DFT results

Formula	expt.	Method	Calculated widest gap near the Fermi level [eV]	Calculated gap between filled and empty levels [eV]
zinc blende BP	band gap 2.1 eV	DFT-PBEsol	1.136	1.136